Within r²SCAN, Hf migration by the interstitial mechanism in θ-Al2O3 (C2/m) (path: the lowest for long-range travel along one line, charge +2) (remark: depends on the cell's size; a rival form or path lies close; not checked against measurements) is found to have an activation volume for migration (positive when the barrier increases with pressure) of -6.5 Å^3, a biaxial strain sensitivity of the activation energy for migration, (001) plane, tension positive of -44 meV/% and a dE_m/dε (uniaxial stress ∥ [100], tensile ε > 0) of -106 meV/%.